compound, space group, theory, electron effective mass [electron masses]
CuInSnS4, I-4, TASK, 0.29